Calculations on the reaction Rh(MeCp)(chd)* + O* → Rh(cyclo[CH2CHCHCHCHCH])(MeCp)* + OH* on Rh(111) (chd: 1,3-cyclohexadiene) with harmonic transition-state theory on rev-vdW-DF2 (remark: this method missed its lab check on barriers; an adsorbate's ring lies on the surface, and has nearly left its metal) yield a log10(k<sub>rev</sub>/s⁻¹) at 300 °C, per site at unit coverages of -14.6. Calculations on dissociation of adsorbed Si<sub>2</sub>H<sub>6</sub> into 2 adsorbed SiH<sub>3</sub> on Mo(110) at a Br precoverage of 3.6 nm⁻² (1.12 nm² cell) with harmonic transition-state theory on optB88-vdW//rev-vdW-DF2 (remark: the same calculation in rev-vdW-DF2 missed its lab check on clean surfaces' barriers; an adsorbed state may be short-lived; the barrier may be far too high, as the path may not begin at the reactant's lowest pose; only an estimate, as no saddle converged) yield a log10(k<sub>rev</sub>/s⁻¹) at 300 °C, per site at unit coverages of 5.5. With harmonic transition-state theory on r2SCAN+rVV10//rev-vdW-DF2, we obtain for the reaction Ru(CH2CHCHCH2)(PhEt)* → Ru(CH2CHCHCH)(PhEt)* + H* on Ru(0001) (PhEt: ethylbenzene) (remark: the same calculation in rev-vdW-DF2 missed its lab check on barriers) a log10(k<sub>rev</sub>/s⁻¹) at 300 °C, per site at unit coverages of 2.7. Calculations on the loss of one O atom from adsorbed CF<sub>2</sub>O to the Ir(100) surface, leaving CF<sub>2</sub>* and O* with harmonic transition-state theory on RPBE//rev-vdW-DF2 yield a log10(k<sub>rev</sub>/s⁻¹) at 300 °C, per site at unit coverages of 5.5 and a log10 of the reactive sticking probability at 300 °C of -11.3. Calculations on the reaction AlH(CH<sub>3</sub>)<sub>2</sub>* → AlH(CH<sub>3</sub>)* + CH<sub>3</sub>* on Al-terminated RuAl(100) whose surface already holds 1.9 PF<sub>3</sub> per nm² (1.07 nm² cell) with harmonic transition-state theory on optB88-vdW//rev-vdW-DF2 (remark: the same calculation in rev-vdW-DF2 missed its lab check on clean surfaces' barriers) yield a log10(k<sub>rev</sub>/s⁻¹) at 300 °C, per site at unit coverages of 8.9 and a log10 γ (reaction probability per gas-phase collision with the surface, no blocking by the layer, 300 °C) of 0.0.